Calculated properties

Compound, Case, Theory, Remark, ¹¹⁵In nuclear quadrupole coupling constant (C_Q) [MHz]
a-InGaZnO4, "In atom (bonded to 5 O at 2.08 to 2.30 Å), defect-free, melt-quenched sample 8", HSE06 on r²SCAN geometries, "such values missed their lab check, which had only other elements; a learned potential made the glass; the sign means little, as η is near 1", -238